crystal  symmetry  case  method  remark  E$_{bind}$ (> 0 attractive, < 0 repulsive) [eV]
ruthenium  P6$_3$/mmc, hexagonal  Ti_Ru-B_i pair, 3.31 Å pair in a 96-site cell, 3 host atoms common to both first shells, B–Ru coordination number 6  RPBE on rescaled r2SCAN geometries  not checked against measurements  0.119